Computed values

## hexagonal tantalum diboride
r2SCAN results
Ta 5d electron count per atom (filled states): 4.0
E$_F$-referenced center of mass of the occupied Ta 5d partial DOS: -5.05 eV
B 2p electron count per atom (filled states): 2.5
E$_F$-referenced center of mass of the occupied B 2p partial DOS: -6.86 eV

## tetragonal Fe$_2$TiGe (space group No. 123)
r2SCAN results
Fe 3d electron count per atom (filled states): 6.7
E$_F$-referenced center of mass of the occupied Fe 3d partial DOS: -2.53 eV
Ti 3d electron count per atom (filled states): 3.0
E$_F$-referenced center of mass of the occupied Ti 3d partial DOS: -2.03 eV
Ge 4s electron count per atom (filled states): 1.5
E$_F$-referenced center of mass of the occupied Ge 4s partial DOS: -9.33 eV

## PaTe3 (space group P21/m)
r2SCAN+rVV10 results
Pa 6d electron count per atom (filled states): 2.9
Pa 5f electron count per atom (filled states): 1.7
E$_F$-referenced center of mass of the occupied Pa 5f partial DOS: -1.25 eV
Te 5s electron count per atom (filled states): 1.7
E$_F$-referenced center of mass of the occupied Te 5s partial DOS: -11.07 eV
Te 5p electron count per atom (filled states): 4.1

## monoclinic RbAgYCl$_5$ (space group No. 15)
r2SCAN+rVV10 results
Rb 4p electron count per atom (filled states): 6.0
mean energy of the filled rubidium 4p states measured from the valence band edge: -9.32 eV
Ag 4d electron count per atom (filled states): 9.9
mean energy of the filled silver 4d states measured from the valence band edge: -1.50 eV
Y 4d electron count per atom (filled states): 1.6
Cl 3p electron count per atom (filled states): 5.5

## monoclinic chromium antimonate (CrSbO$_4$) (space group No. 14)
r2SCAN+U results
O 2p electron count per atom (filled states): 5.0
mean energy of the filled oxygen 2p states measured from the valence band edge: -3.59 eV

## BaZn2GaSn (space group I4mm)
r2SCAN results
Ga 4p electron count per atom (filled states): 3.1
E$_F$-referenced center of mass of the occupied Ga 4p partial DOS: -2.36 eV
Sn 5s electron count per atom (filled states): 1.6
E$_F$-referenced center of mass of the occupied Sn 5s partial DOS: -7.34 eV
Sn 5p electron count per atom (filled states): 3.8
E$_F$-referenced center of mass of the occupied Sn 5p partial DOS: -2.31 eV

## tetragonal LaY$_9$Sc$_2$ (space group No. 123)
r2SCAN results
La 5d electron count per atom (filled states): 2.5
E$_F$-referenced center of mass of the occupied La 5d partial DOS: -1.03 eV
La 4f electron count per atom (filled states): 0.1
E$_F$-referenced center of mass of the occupied La 4f partial DOS: -0.48 eV
Y 4d electron count per atom (filled states): 2.1
E$_F$-referenced center of mass of the occupied Y 4d partial DOS: -0.99 eV

## hexagonal HfFeSn (space group No. 189)
r2SCAN results
Sn 5p electron count per atom (filled states): 3.0
E$_F$-referenced center of mass of the occupied Sn 5p partial DOS: -3.49 eV

## orthorhombic MnInF$_3$ (space group No. 40)
r2SCAN+U results
Mn 3d electron count per atom (filled states): 5.1
mean energy of the filled manganese 3d states measured from the valence band edge: -2.71 eV
In 5s electron count per atom (filled states): 1.7
mean energy of the filled indium 5s states measured from the valence band edge: -1.77 eV
In 5p electron count per atom (filled states): 0.6
mean energy of the filled indium 5p states measured from the valence band edge: -3.20 eV

## orthorhombic FrAuS$_2$ (space group No. 63)
r2SCAN+rVV10 results
Au 5d electron count per atom (filled states): 9.1
mean energy of the filled gold 5d states measured from the valence band edge: -4.43 eV
S 3p electron count per atom (filled states): 4.8
mean energy of the filled sulfur 3p states measured from the valence band edge: -2.19 eV

## tetragonal MgNiPtGa (space group No. 119)
r2SCAN results
Ga 4p electron count per atom (filled states): 2.8
E$_F$-referenced center of mass of the occupied Ga 4p partial DOS: -4.17 eV

## D019 Co$_3$Pt (space group No. 194)
r2SCAN results
Co 3d electron count per atom (filled states): 7.7
E$_F$-referenced center of mass of the occupied Co 3d partial DOS: -2.71 eV
Pt 5d electron count per atom (filled states): 9.1
E$_F$-referenced center of mass of the occupied Pt 5d partial DOS: -3.89 eV

## cubic WCr$_4$Ru (space group No. 216)
r2SCAN results
W 5d electron count per atom (filled states): 4.9
E$_F$-referenced center of mass of the occupied W 5d partial DOS: -2.57 eV
Cr 3d electron count per atom (filled states): 5.2
E$_F$-referenced center of mass of the occupied Cr 3d partial DOS: -2.27 eV
Ru 4d electron count per atom (filled states): 7.2
E$_F$-referenced center of mass of the occupied Ru 4d partial DOS: -2.78 eV

## trigonal CsCaYCl$_6$ (space group No. 149)
r2SCAN+rVV10 results
Cs 5p electron count per atom (filled states): 6.0
mean energy of the filled cesium 5p states measured from the valence band edge: -5.32 eV
Y 4d electron count per atom (filled states): 1.6
Cl 3p electron count per atom (filled states): 5.6
mean energy of the filled chlorine 3p states measured from the valence band edge: -0.78 eV

## monoclinic AgCu$_2$Br$_6$ (space group No. 15)
r2SCAN+U+rVV10 results
Ag 4d electron count per atom (filled states): 9.5
E$_F$-referenced center of mass of the occupied Ag 4d partial DOS: -4.22 eV
Cu 3d electron count per atom (filled states): 9.6
E$_F$-referenced center of mass of the occupied Cu 3d partial DOS: -2.73 eV
Br 4p electron count per atom (filled states): 5.4
E$_F$-referenced center of mass of the occupied Br 4p partial DOS: -2.38 eV

## Cs3Sn4Br12 (space group Im-3m)
r2SCAN+rVV10 results
Cs 5p electron count per atom (filled states): 6.0
E$_F$-referenced center of mass of the occupied Cs 5p partial DOS: -8.23 eV
Sn 5s electron count per atom (filled states): 1.8
E$_F$-referenced center of mass of the occupied Sn 5s partial DOS: -5.78 eV
Sn 5p electron count per atom (filled states): 1.6
Br 4p electron count per atom (filled states): 5.4

## monoclinic Na$_2$I$_3$Br$_6$ (space group No. 15)
r2SCAN+rVV10 results
I 5p electron count per atom (filled states): 4.7
E$_F$-referenced center of mass of the occupied I 5p partial DOS: -2.25 eV
Br 4p electron count per atom (filled states): 5.4
E$_F$-referenced center of mass of the occupied Br 4p partial DOS: -2.19 eV

## monoclinic C$_6$H$_5$NO$_4$S (space group No. 14)
r2SCAN+rVV10 results
N 2p electron count per atom (filled states): 1.9
mean energy of the filled nitrogen 2p states measured from the valence band edge: -7.61 eV
S 3p electron count per atom (filled states): 3.7
mean energy of the filled sulfur 3p states measured from the valence band edge: -3.17 eV

## monoclinic ordered Cs$_{0.5}$K$_{0.5}$InCl$_2$ (space group No. 10)
r2SCAN+rVV10 results
In 5p electron count per atom (filled states): 0.7
Cl 3p electron count per atom (filled states): 5.6
mean energy of the filled chlorine 3p states measured from the valence band edge: -2.66 eV

## hexagonal AlRhO$_3$ (space group No. 194)
r2SCAN results
Al 3p electron count per atom (filled states): 0.6
mean energy of the filled aluminum 3p states measured from the valence band edge: -6.11 eV
Rh 4d electron count per atom (filled states): 7.3
mean energy of the filled rhodium 4d states measured from the valence band edge: -1.89 eV
O 2p electron count per atom (filled states): 5.0
mean energy of the filled oxygen 2p states measured from the valence band edge: -4.73 eV

## tetragonal CaCuAgGe$_2$ (space group No. 119)
r2SCAN results
Ge 4p electron count per atom (filled states): 3.5
E$_F$-referenced center of mass of the occupied Ge 4p partial DOS: -2.93 eV

## monoclinic C$_{10}$H$_{10}$O$_6$ (space group No. 15)
r2SCAN+rVV10 results
C 2p electron count per atom (filled states): 2.5
mean energy of the filled carbon 2p states measured from the valence band edge: -5.63 eV
H 1s electron count per atom (filled states): 0.6
mean energy of the filled hydrogen 1s states measured from the valence band edge: -6.07 eV
O 2p electron count per atom (filled states): 4.5
mean energy of the filled oxygen 2p states measured from the valence band edge: -4.64 eV

## tetragonal Mg$_2$AuGa$_8$ (space group No. 123)
r2SCAN results
Au 5d electron count per atom (filled states): 9.5
E$_F$-referenced center of mass of the occupied Au 5d partial DOS: -5.85 eV
Ga 4s electron count per atom (filled states): 1.3
E$_F$-referenced center of mass of the occupied Ga 4s partial DOS: -5.93 eV
Ga 4p electron count per atom (filled states): 2.2
E$_F$-referenced center of mass of the occupied Ga 4p partial DOS: -4.01 eV

## triclinic C$_{14}$H$_{18}$Cl$_2$N$_2$O$_2$ (space group No. 2)
r2SCAN+rVV10 results
C 2p electron count per atom (filled states): 2.7
mean energy of the filled carbon 2p states measured from the valence band edge: -5.04 eV
H 1s electron count per atom (filled states): 0.6
mean energy of the filled hydrogen 1s states measured from the valence band edge: -6.19 eV
O 2p electron count per atom (filled states): 4.1
mean energy of the filled oxygen 2p states measured from the valence band edge: -4.71 eV

## monoclinic Ti$_3$NbGa (space group No. 11)
r2SCAN results
Ga 4p electron count per atom (filled states): 2.6
E$_F$-referenced center of mass of the occupied Ga 4p partial DOS: -2.51 eV

## tetragonal ScPd$_5$Si (space group No. 123)
r2SCAN results
Sc 3d electron count per atom (filled states): 1.7
E$_F$-referenced center of mass of the occupied Sc 3d partial DOS: -2.57 eV
Pd 4d electron count per atom (filled states): 9.3
E$_F$-referenced center of mass of the occupied Pd 4d partial DOS: -3.14 eV
Si 3p electron count per atom (filled states): 2.7
E$_F$-referenced center of mass of the occupied Si 3p partial DOS: -4.21 eV

## tetragonal ordered TiFeIrIn$_{0.5}$Ga$_{0.5}$ (space group No. 115)
r2SCAN results
In 5s electron count per atom (filled states): 1.2
E$_F$-referenced center of mass of the occupied In 5s partial DOS: -7.06 eV
In 5p electron count per atom (filled states): 2.7
E$_F$-referenced center of mass of the occupied In 5p partial DOS: -3.59 eV
Ga 4s electron count per atom (filled states): 1.2
E$_F$-referenced center of mass of the occupied Ga 4s partial DOS: -7.76 eV

## orthorhombic Mn$_3$NiIr$_4$ (space group No. 47)
r2SCAN results
Mn 3d electron count per atom (filled states): 5.6
E$_F$-referenced center of mass of the occupied Mn 3d partial DOS: -3.03 eV
Ni 3d electron count per atom (filled states): 8.7
E$_F$-referenced center of mass of the occupied Ni 3d partial DOS: -2.06 eV
Ir 5d electron count per atom (filled states): 8.0
E$_F$-referenced center of mass of the occupied Ir 5d partial DOS: -3.41 eV

## tetragonal Li$_2$FeF$_6$ (space group No. 136)
r2SCAN+U results
Fe 3d electron count per atom (filled states): 5.4
mean energy of the filled iron 3d states measured from the valence band edge: -5.74 eV
F 2p electron count per atom (filled states): 5.6
mean energy of the filled fluorine 2p states measured from the valence band edge: -2.49 eV

## monoclinic TlHgVO$_5$ (space group No. 15)
r2SCAN results
Tl 6s electron count per atom (filled states): 0.7
mean energy of the filled thallium 6s states measured from the valence band edge: -5.56 eV
Tl 6p electron count per atom (filled states): 0.7
mean energy of the filled thallium 6p states measured from the valence band edge: -3.45 eV
Hg 5d electron count per atom (filled states): 9.8
mean energy of the filled mercury 5d states measured from the valence band edge: -5.12 eV

## Bi2Ge3Te6 (space group R3m)
r2SCAN+rVV10 results
Bi 6s electron count per atom (filled states): 2.0
E$_F$-referenced center of mass of the occupied Bi 6s partial DOS: -11.83 eV
Bi 6p electron count per atom (filled states): 2.7
Ge 4s electron count per atom (filled states): 1.8
E$_F$-referenced center of mass of the occupied Ge 4s partial DOS: -7.89 eV
Ge 4p electron count per atom (filled states): 2.3

## tetragonal SrRh$_2$P$_2$ (space group No. 139)
r2SCAN results
Rh 4d electron count per atom (filled states): 8.2
E$_F$-referenced center of mass of the occupied Rh 4d partial DOS: -3.93 eV
P 3p electron count per atom (filled states): 3.8
E$_F$-referenced center of mass of the occupied P 3p partial DOS: -4.67 eV